BAs (F-43m) with 6.25% of the As atoms replaced by O (2.3×10²¹ cm⁻³), periodically repeated neutral impurities of C2v symmetry, r2SCAN lattice of the pure host, spin-orbit coupling not included by HSE06 on r²SCAN geometries (remark: not checked against measurements; the valence band edge is ill-defined) -> calculated mean energy of the minority-spin in-gap impurity band above the valence band maximum 1.52 eV, calculated onset of the impurity band in the gap (minority spin, VBM set to zero) 1.14 eV, calculated energy from the top of the valence band to the top of the minority-spin impurity band within the bandgap 1.70 eV, occupancy of the minority-spin in-gap impurity band 0.0 %, fraction of the minority-spin in-gap impurity band localized on O 5 %, contribution of the atoms neighboring O to the minority-spin in-gap impurity band 45 %